Q: What does DFT-PBE give for antifluorite Rb2Se (Fm-3m) (+1.6% biaxial strain in the (110) plane)?
A: The low-frequency dielectric constant is 7.

Q: What does DFT (LDA) give for Ba2CsI2P (P-6m2) (fixed CsBa2PBr2 cell) (remark: doubtful: differences from other cells or methods may come from unequal k-meshes, smearings or other settings)?
A: The low-frequency dielectric constant is 10.